DFT results

At the PBEsol level, randomly placed Mo atoms on Al sites in Al2Cu (I4/mcm, no. 140) (Al-site fraction 4%, overall site fraction 2.9/100) shows a typical Mo–Mo nearest-neighbor distance of 5.00 Å, a typical separation of Mo from its nearest Cu neighbour of 2.70 Å, a typical separation of Mo from its nearest Al neighbour of 2.56 Å, a typical Cu–Cu nearest-neighbor distance of 2.39 Å, a typical separation of Cu from its nearest Al neighbour of 2.52 Å and a typical Al–Al nearest-neighbor distance of 2.70 Å.